Computed values

the yttrium hafnium tantalum nitride Y₃Hf₃TaN₈ in R3̄m was studied in r2SCAN meta-GGA, where its total DOS at the Fermi energy calculated with SOC equals 0.15 per eV per atom and its cohesive energy with SOC equals 6.91 eV atom⁻¹.